Calculated properties

Q: What does r²SCAN give for Nb<sub>2</sub>VFe (space group P4/mmm) (remark: doubtful: it includes the strain energy of another functional's geometry)?
A: The formation energy referenced to the P4/mmm phases of Nb<sub>3</sub>Fe and V<sub>3</sub>Fe is 77.75 meV/atom.